- low-density a-InGaZnO4 (ρ = 4.75 g/cm³), O atom (bonded to 1 In and 2 Ga; 3.68 Å from the defect) at interstitial H (charge +1; as a hydroxyl; nearest metals Zn at 2.4 Å, Ga at 2.5 Å, Zn at 2.7 Å, Zn at 3.3 Å and Zn at 3.3 Å): r²SCAN (remark: not checked against measurements; a learned potential made the glass; includes a lasting rearrangement of the glass; without the cell's charged background, about 0.2 eV higher per unit of positive charge; with the core hole its sign may differ) initial-state oxygen 1s core-electron binding energy minus its mean value in the film without defects 0.25 eV, O 1s binding energy shift without final-state effects, relative to the same atom in the absence of the defect 0.10 eV